Calculations on the reaction H2(g) + Br* → H* + HBr(g) (exchange with a surface group; the two bonds swap partners) at a surface Si atom on bromine-terminated Si(001)-2×1 surface (2.36 nm² supercell) with r2SCAN+rVV10 (remark: not checked against measurements) yield a ΔE_ads before reaction (negative if bound) of -0.03 eV, a ΔE_rxn from the separated reactants to the separated products of 0.78 eV, a ΔE_rxn from the separated reactants to the adsorbed products, prior to desorption of 0.63 eV and a desorption energy E_des (gaseous product) of 0.16 eV.
Calculations on the etch step (*CH2)2(*O)SiF + H(g) → (*CH2)(*O)SiF• + *CH3 (H• breaking the Si-C back bond, from the C side; CH2 in place of two of the site's O neighbours) on α-cristobalite SiO2(101) with 4.9 single silanols per nm² (1.63 nm² cell) with rev-vdW-DF2//r2SCAN+rVV10 (remark: not checked against measurements) yield an adsorption energy of the reactant in the initial state, negative when bound of -0.07 eV.